First-principles data

## K2NaInI4 in P2/m, neutral I-on-In antisite, 32-atom cell, from the pure elements
r2SCAN+D3(BJ)-ATM results
defect formation energy: 1.16 eV

## CsB<sub>3</sub>H<sub>8</sub> in Cmcm, neutral H vacancy (site 2 of 3), relative to the pure elements, supercell of 72 atoms
PBEsol results
defect formation energy: 1.56 eV